compound  case  functional  remark  substitutional hydrogen energy relative to the most stable hydrogen state there [eV]  relative energy of interstitial H, referenced to the most stable H state there [eV]
H diffusion in bulk bcc Nb  -  RPBE  the same calculation in r2SCAN missed its lab check  2.34  0.00
grain boundary diffusion of H along the Σ5 (210)[001] symmetric tilt grain boundary in fcc Ag  -  PBEsol  the same calculation in r2SCAN missed its lab check  0.19  0.00
H diffusion along the Σ7 (21-30)[0001] symmetric tilt grain boundary in hcp Ru  -  r2SCAN  this method missed its lab check  1.00  0.00
H diffusion along the coincidence interface of Ir(111) with TiN(001)  periodic interface cell with 16:11 surface cells, 4.3° between the lattices, TiN strain 3.6% × 0.3%  PBEsol  the same calculation in r2SCAN missed its lab check; an idealized interface  0.98  0.00